DFT results

| Compound | Method | Result |
|---|---|---|
| SiMe(NMe2)3, 200 °C | B3LYP-D3(BJ) | ETS(oxide) 0.36 eV; oxide-surface reaction energy -0.87 eV |
| SiMe3(OiPr), 220 °C | Our DFT code (PBE-D3) | ETS(oxide) 0.83 eV; oxide-surface reaction energy -0.25 eV; decimal logarithm of the selectivity in favour of oxide 2.72; log10 of the exposure required to coat the hole, in Pa·s 11.8; log10(coated area/total area) for the slower surface -2.24 |
| Ge(CH3)2[N(CH3)2]2 (T = 150 °C) | Our DFT code (PBE-D3) | ETS(oxide) -0.19 eV; oxide-surface reaction energy -0.56 eV; decimal logarithm of the selectivity in favour of oxide 10.7 |
| boron compound B(C(F)(F)C(F)(F)F)Cl₂ at 100°C | Our DFT code (PBE-D3) | ETS(oxide) 0.00 eV; oxide-surface reaction energy -0.58 eV; decimal logarithm of the selectivity in favour of oxide -3.96 |
| SiH3(NH2), 100 °C | Our DFT code (PBE-D3) | ETS(oxide) 0.37 eV; oxide-surface reaction energy -0.59 eV; log10(coated area/total area) for the slower surface -6.80 |
| SiHMe2(OiPr), 250 °C | B3LYP-D3(BJ) | ETS(oxide) 0.81 eV; oxide-surface reaction energy -0.26 eV |
| BMe2(SMe), 150 °C | B3LYP-D3(BJ) | ETS(oxide) 0.42 eV; oxide-surface reaction energy -0.55 eV |
| SiHCl2(NCCCC), 150 °C | B3LYP-D3(BJ) | ETS(oxide) 0.35 eV; oxide-surface reaction energy -0.58 eV |
| GeH2(NMe2)2, 120 °C | B3LYP-D3(BJ) | ETS(oxide) -0.05 eV; oxide-surface reaction energy -0.55 eV |
| BCl₃ at a reaction temperature of 100 °C | PySCF (B3LYP, small basis) | ETS(oxide) 0.41 eV; oxide-surface reaction energy -0.56 eV; decimal logarithm of the selectivity in favour of oxide -3.69; log10(coated area/total area) for the slower surface -3.20 |
| (dimethylamino)dimethylgermane at 350 °C | PySCF (B3LYP, small basis) | ETS(oxide) 0.17 eV; oxide-surface reaction energy -0.54 eV; decimal logarithm of the selectivity in favour of oxide 8.30; log10 of the exposure required to coat the hole, in Pa·s 3.88 |
| SiHMe(N1CCC1)(NHiPr), 150 °C | B3LYP-D3(BJ) | ETS(oxide) 0.01 eV; oxide-surface reaction energy -0.77 eV |